Computed values

Nb₂Cr (I4/mmm, #139) by DFT-r2SCAN → imaginary part of the interband dielectric function at 0.5 eV 72, imaginary part of the interband dielectric function at 0.75 eV 41, imaginary part of the interband dielectric function at 1 eV 33, imaginary part of the interband dielectric function at 1.25 eV 34, imaginary part of the interband dielectric function at 1.5 eV 36, imaginary part of the interband dielectric function at 2 eV 32
Nb₃CrMn₂ (P4/mmm, #123) by DFT-r2SCAN → real part ε1 of the complex permittivity for 633 nm light 13, imaginary part of the dielectric function at 633 nm 36
BaCrF₆ (C2/m, #12) by r2SCAN+U → electric field gradient Vzz at Ba -4.03 ×10²¹ V/m², EFG asymmetry parameter η at the Ba site 0.56, magnitude of e²qQ/h at the Ba site 23.0 MHz, highest nuclear quadrupole resonance frequency of barium 12.1 MHz, electric field gradient Vzz at Cr -11.2 ×10²¹ V/m², EFG asymmetry parameter η at the Cr site 0.22
Zr2TiNi3PdAs4 (Pm) by DFT-r2SCAN → resistivity × MFP, worst axis 139 ×10⁻¹⁶ Ω m²
Zr₁₀Bi₃Sb₃ (P-62m, #189) by DFT-r2SCAN → shortest Zr–Zr distance 2.83 Å, shortest Zr–Sb bond length 2.88 Å, shortest Zr–Bi bond length 2.99 Å
Pd₂As₂O₇ (C2/m, #12) by DFT-r2SCAN → theoretical energy gap 1.04 eV
BaMgRhGa₂ (P4/mmm, #123) by DFT-r2SCAN → unscreened Drude plasma energy 2.88 eV, lowest principal unscreened plasma frequency 2.66 eV, lowest plasmon energy 11.99 eV, percentage of solar radiation absorbed by an opaque slab 55 %, luminous transmittance of a 10 nm thick film 27 %, hyperbolic window width 0.00 eV
AgCd (Pm-3m) by DFT-r2SCAN → shortest Ag–Cd bond length 2.90 Å